La2MgMnO6 (space group R-3, No. 148) / r2SCAN+rVV10 / net moment: 0.30 μB/atom
Cu3Ga2Pt2 (space group R3m, No. 160) / SOGGA11 / density of states within about 0.2 eV of the Fermi level: 0.406 states/eV per atom
KNa2P (space group R3m) / HSE06 / volume: 30.3 Å³/atom
As3GaPSb3 (space group Cm, No. 8), on the lattice of In3GaPAs3 / LDA / density of states within about 0.2 eV of the Fermi level: 0.404 states/eV per atom
BrO2U (space group Cmcm, No. 63) / rVV10 / net moment: 0.25 μB/atom
HfMo6P4 (space group P-6m2) / r²SCAN / volume: 14.7 Å³/atom
Fe5In4Mn (space group P4/mmm, No. 123) / HSE12 / net moment: 1.78 μB/atom
ScAlBr6 (space group Fm-3m), on the lattice of ScGaBr6 / r²SCAN / calculated smallest direct gap: 1.832 eV